[dielectric-dependent PBE0] amorphous Er0.9Si0.1O1.13N0.28 on GaN (remark: a learned potential made the glass; 4f levels left out): theoretical insulator gap = 4.185 eV